First-principles data

* bare amorphous InGaZnO4, one impact of a neutral 15 eV Ar atom, incident along the normal, aimed at a point 0.1 Å from the highest In atom, on a line that passes 1.69 Å from O at the top and 0.10 Å from In 1.2 Å below the top, slab at 0 K: r2SCAN molecular dynamics (remark: one trajectory, not a mean; a learned potential made the glass) greatest recoil energy of any of the slab's Zn atoms 0.26 eV